W2C (P-31m, No. 162), bound H–vacancy pair, with the vacancy on the C site,, lowest-energy C site, H coordinated to 6 W by DFT (r2SCAN) (remark: not checked against measurements) -> Eb of interstitial H to the vacancy (no ZPE, Eb > 0 for attraction) 0.50 eV, ZPE-corrected binding energy of interstitial hydrogen to the vacancy (positive for attraction) 0.46 eV
RuAl (Pm-3m, No. 221), bound H–vacancy pair, with the vacancy on the Ru site,, H in 1-fold Ru coordination by RPBE on rescaled r2SCAN geometries (remark: not checked against measurements) -> Eb of interstitial H to the vacancy (no ZPE, Eb > 0 for attraction) 0.52 eV, H–vacancy binding energy (relative to interstitial H, positive for attraction, with r2SCAN ZPE correction) 0.58 eV